Calculated properties

## lutetium oxyfluoride (space group R-3m, rhombohedral)
HSE06 results
theoretical band gap: 6.88 eV

## Pd2Pb2Ge (space group I4/mmm, tetragonal)
r2SCAN+rVV10 results
ΔEf: -0.21 eV/atom

## CaNpO4 (space group C2/m)
r²SCAN results
site magnetic moment (max.): 0.95 μB
saturation magnetization: 0.15 T
energy of the lowest non-ferromagnetic order relative to the ferromagnetic state: 4 meV per magnetic atom

## (10-13)-oriented Li2ThN2 surface (space group P-3m1, trigonal)
r2SCAN+rVV10 results
surface energy: 1.14 J/m²